Computed values

Q: What does DFT-LDA give for chalcopyrite MgSiP2 (+3% biaxial strain in (001), no Poisson relaxation)?
A: The effective mass of electrons is 0.36 m_0.

Task: estimate the GGA-PBEsol result for cubic BAs.
Answer: effective mass of electrons 0.29 m_0

Q: What does GGA-PBEsol give for GaAl3AsSb3 (Cm)?
A: The effective mass of electrons is 0.06 m_0.

Q: What does non-SCC DFTB+LJ (tight binding) give for h-BN (P63/mmc)?
A: The effective mass of electrons is 0.56 m_0.